Simulation summary

crystal; system; functional; remark; theoretical intrinsic coercivity from the steepest slope of the polarization-reversal path, forward [MV/cm]; homogeneous-switching coercive field from the path's steepest slope, backward [MV/cm]
Ca- and W-codoped o-Hf₀.₅Zr₀.₅O₂ (Pca2₁), Ca at 3.12% and W at 3.12% of the cation sublattice; zero stress, single Hf₁₅Zr₁₅CaWO₆₄ SQS, homogeneous polarization switching via Pbcm, O ions crossing the cation planes; r2SCAN+rVV10; "this method missed its lab check; real films switch at far lower fields"; 16.5; 17.1